Calculated properties

[revPBE+D3(BJ)] Si2GeN4(010) slab [No. 11], d_slab = 5.9 Å: ionization potential = 5.9 eV
[DFT (PBE)] PdNi [No. 166]: electronic density of states near the Fermi level (within about 0.2 eV) = 1.559 states/eV per atom, mean Fermi speed = 2.623 10⁵ m/s, spin polarization ratio near the Fermi energy = -68.73 %, maximum spin magnetic moment on a single atom = 0.843 Bohr magnetons
[DFT (PBE)] nickel germanide, (001)-oriented film, ≈9-Å-thick layer (remark: doubtful): electronic density of states near the Fermi level (within about 0.2 eV) = 0.504 states/eV per atom
[PBE+D3(BJ)] MoVS4 [No. 187], neutral interstitial vanadium, relative to the pure elements, supercell of 24 atoms: defect formation energy = -0.4 eV
[DFT (PBE)] SnO2 [P6422]: E_f = -1.3 eV atom⁻¹; vs experimental value: SnO2 (tetragonal, P42/mnm): formation enthalpy = -577.6 kJ/mol (298.15 K)
[r2SCAN meta-GGA] Y2TaNbO8 [C2], neutral Y vacancy (site 1 of 2), 24-atom cell, from the pure elements: defect formation energy = 15.8 eV
[DFT (PBEsol)] YSc5GaN7 [No. 8], S substituting for N (SN) (next to 6 Sc), 7.14% S doping: a-axis lattice constant = 10.68 angstrom, b = 3.218 angstrom, unit-cell edge length c = 9.704 angstrom, mean dopant–neighbour distance over the 6 closest atoms = 2.429 angstrom, volumetric strain based on volume per atom = 3.181 %
[DFT-LDA] Nb3Ir [Pm-3n], W substituting for Nb, 1 in 24: electronic density of states near the Fermi level (within about 0.4 eV) = 0.783 states/eV per atom
[DFT-LDA] CdNiCl4 [No. 12]: maximum spin magnetic moment on a single atom = 1.377 Bohr magnetons
[DFT (PBE)] aurostibite (gold diantimonide), neutral Sb vacancy (VSb), 24 atoms per supercell: mean outward NN displacement Δr around the defect = -0.101 angstrom, displacement d_max of the most displaced host atom = 0.464 angstrom
[HSE06@PBE] MgSn2O3 [No. 11]: calculated energy band gap = 1.9 eV
[DFT (PBE)] CdZn4S5 [I-4m2], (100) surface, 3.9 Å film: γ_surf = 0.3 J m⁻²